Calculated properties

compound	functional	square root of the a-axis mean-square displacement of Na at 298 K [Å]	rms displacement u_rms of Na along [010] at T = 298 K [Å]	root mean square atomic displacement (Na, ∥ c, 298 K) [Å]	square root of the a-axis mean-square displacement of Pt at 298 K [Å]	rms displacement u_rms of Pt along [010] at T = 298 K [Å]	root mean square atomic displacement (Pt, ∥ c, 298 K) [Å]
alpha-Na2PtO3	DFT-r2SCAN	0.094	0.096	0.095	0.053	0.053	0.060